DFT results

* ordered PdGe0.5Si0.5 [P2_1], (1 0 0) face, film thickness 14.8 Å: r2SCAN+rVV10 density of states within about 0.2 eV of the Fermi level 0.326 states/eV per atom
* ordered PdIn0.5Al0.5 [P4/mmm]: PBEsol density of states within about 0.2 eV of the Fermi level 0.335 states/eV per atom, shear modulus (Hill average) 45.79 GPa, Young's modulus (Hill average) 124.5 GPa, elastic constant C11 189.4 GPa, elastic constant C12 132.6 GPa, elastic constant C13 124.9 GPa
* intermetallic Y8Zn2In [C2/m], (1 1 0) face, film thickness 14.4 Å: HSE06 density of states within about 0.2 eV of the Fermi level 0.785 states/eV per atom
* Ge2 Mo3 Si1 Ti3 [P-62m]: PBEsol density of states within about 0.2 eV of the Fermi level 0.827 states/eV per atom, shear modulus (Hill average) 80.49 GPa, Young's modulus (Hill average) 211.3 GPa, elastic constant C11 305.7 GPa, elastic constant C12 155.3 GPa, elastic constant C13 127.1 GPa
* P1 Sb2 Y3 [I4/mmm]: HLE17 density of states within about 0.2 eV of the Fermi level 0.085 states/eV per atom
* magnesium tantalum germanide MgTaGe, (001)-oriented film, roughly 14 angstroms thick, using the ordered phase's crystallographic axes, outermost magnesium atoms replaced by aluminum: HISS density of states within about 0.2 eV of the Fermi level 0.332 states/eV per atom
* intermetallic TaAu5 [C2/m], (1 1 0) face, film thickness 11.1 Å: optPBE-vdW density of states within about 0.2 eV of the Fermi level 0.505 states/eV per atom
* intermetallic SrMg2Y [P4/mmm], (1 1 0) face, film thickness 11.1 Å: r2SCAN+SOC density of states within about 0.2 eV of the Fermi level 0.945 states/eV per atom
* intermetallic La4Ga2Al [R-3m], (10-11) face, film thickness 8.8 Å: HSE06 density of states within about 0.2 eV of the Fermi level 0.600 states/eV per atom
* cobalt nickel telluride CoNi2Te2 [Ibam], (0 1 0) face, film thickness 15.5 Å: r2SCAN density of states within about 0.2 eV of the Fermi level 0.672 states/eV per atom
* ytterbium gold antimonide YbAuSb [P6_3mc], (10-10) face, film thickness 16.1 Å: r2SCAN+D4+SOC (remark: doubtful: the average over energy may be far from the value at the Fermi level itself, and can even change the other way) density of states within about 0.2 eV of the Fermi level 3.840 states/eV per atom
* Sn3P4 [R-3m], (11-20) surface, 10.2 Å film: GAM density of states within about 0.2 eV of the Fermi level 0.252 states/eV per atom
* Ba4SnP [P4/mmm], (101) surface, 4.6 Å film: r2SCAN density of states within about 0.2 eV of the Fermi level 1.041 states/eV per atom
* Mo4Cr3 [I4/mmm], (100) surface, 4.5 Å film: LDA (remark: doubtful) density of states within about 0.2 eV of the Fermi level 0.978 states/eV per atom
* intermetallic Zr3Ir2RhAl3 [P-62m], (10-10) face, film thickness 12.2 Å: HSE06 density of states within about 0.2 eV of the Fermi level 0.557 states/eV per atom
* intermetallic Ta3W5 [P4/mmm]: HSE06 density of states within about 0.2 eV of the Fermi level 0.380 states/eV per atom
* Au5Ag6Ga [Immm], (001) surface, 17.9 Å film: r2SCAN+SOC density of states within about 0.2 eV of the Fermi level 0.247 states/eV per atom
* Pt, (111) film, about 9 Å thick, with Ni for the outermost Pt: LDA density of states within about 0.2 eV of the Fermi level 1.963 states/eV per atom, spin polarisation near the Fermi level -61.90 %, largest spin moment on one atom 0.852 μB
* strontium palladium antimonide SrPdSb, (11-20)-oriented film, roughly 9 angstroms thick, using the ordered phase's crystallographic axes, outermost antimony atoms replaced by phosphorus: r2SCAN density of states within about 0.2 eV of the Fermi level 0.758 states/eV per atom
* HfTa2NbN4 [P3m1], (11-20) surface, 7.5 Å film: PBEsol density of states within about 0.2 eV of the Fermi level 0.608 states/eV per atom
* Ni3Cu [C2/m], (010) surface, 3.7 Å film: HISS (remark: doubtful: the run may have ended in a false, metastable or unconverged electronic or spin state) density of states within about 0.2 eV of the Fermi level 0.164 states/eV per atom, spin polarisation near the Fermi level 1.87 %, largest spin moment on one atom 1.021 μB
* intermetallic IrRh8 [I4/mmm], (0 0 1) face, film thickness 3.8 Å: r2SCAN+D3(BJ)+SOC density of states within about 0.2 eV of the Fermi level 2.041 states/eV per atom
* intermetallic NiAgAl3 [R3m], (11-20) face, film thickness 4.2 Å: HSE06 (remark: doubtful: the cells may differ in a second way, such as a distortion that only some of them made, so their differences needn't come from the stated change) density of states within about 0.2 eV of the Fermi level 0.469 states/eV per atom
* Sb5 Se1 Y6 [C2/m], (0 1 0) face, film thickness 6.4 Å: r2SCAN density of states within about 0.2 eV of the Fermi level 0.522 states/eV per atom